Simulation summary

| Compound | Space group | Theory | Bulk modulus K [GPa] |
|---|---|---|---|
| Ta5TiN6 | Imm2 | PET-MAD-S 1.6 (machine-learned potential) | 275 |